Within DD-r2SCAN, Ta on Ga's site in zinc-blende GaP (F-43m) (in its lowest form at each charge) (remark: not checked against measurements) is found to have an isotropic principal value of the elastic dipole (positive if it expands the crystal) (charge 0) of 4.2 eV.